Computed values

At the GGA-PBEsol level, the (110) facet of ZrNb4Mn5 intermetallic (P4/mmm, tetragonal) (6.5-Å-thick slab) shows a DOS within ~0.2 eV of EF of 1.021 states/eV per atom, a near-EF spin polarization of -44.90 % and a max. atomic spin moment ms of 1.878 Bohr magnetons.
According to LDA, the (110) facet of Mg2La3Ag intermetallic (P4/mmm, tetragonal) (11.0-Å-thick slab) has a DOS within ~0.2 eV of EF of 1.225 states/eV per atom.
According to SCAN+rVV10, ScPt2Zn intermetallic (I-4m2, tetragonal) has a DOS within ~0.2 eV of EF of 0.313 states/eV per atom and an average Fermi velocity of 6.285 10⁵ m/s.
According to r2SCAN+rVV10, Ta2NiGe (P21/m) has a DOS within ~0.2 eV of EF of 0.702 states/eV per atom.
According to HSE, the ε-Cu3Sn (001) surface (Pmmn, orthorhombic) (4.8-Å-thick slab) (remark: doubtful) has a DOS within ~0.2 eV of EF of 0.241 states/eV per atom.
At the HISS level, the (100) surface of TiNbGe (P4/nmm) (10.8 Å film) shows a DOS within ~0.2 eV of EF of 0.494 states/eV per atom.
At the r2SCAN+SOC level, the (100) facet of AuAg4In intermetallic (C2/m, monoclinic) (13.0-Å-thick slab) shows a DOS within ~0.2 eV of EF of 0.267 states/eV per atom.
At the GGA-PBEsol level, the (100) facet of TiIr2 intermetallic (Cmmm, orthorhombic) (5.8-Å-thick slab) shows a DOS within ~0.2 eV of EF of 1.034 states/eV per atom.